Ga3Al3P2Bi4 in P3m1
functional: optPBE-vdW
volume: 29 Å³/atom

YGe2 in Fddd
functional: DFT (r2SCAN)
volume: 22 Å³/atom

B4CO4 in I-4
functional: DFT-PBEsol
volume: 7 Å³/atom

Y2GaSi in Pm
functional: PET-OMat-S (machine-learned potential)
volume: 23 Å³/atom

ScHf3O2S2 in P3m1
functional: r2SCAN+SOC
volume: 14 Å³/atom

hydrogen in Pa-3, P = 2 GPa
functional: PBEsol+D3
remark: doubtful: the pseudopotential, basis or grid may have caused an error
volume: 6 Å³/atom

Ru7Rh in Cmm2
functional: PET-MAD-S 1.6 (machine-learned potential)
volume: 14 Å³/atom

YZr4O9 in P1, at 7.5 GPa
functional: PET-OMat-S (machine-learned potential)
volume: 12 Å³/atom